Simulation summary

| compound | space group | system | theory | result |
|---|---|---|---|---|
| B33 ZrAl | - | - | HSE06 | DOS near E_F (about ±0.4 eV) 0.531 states/eV per atom |
| Mn₂GeBr₆ | #12 | 2D sheet, 1-layer slab | HSE06 | net spin moment 1.11 μB/atom |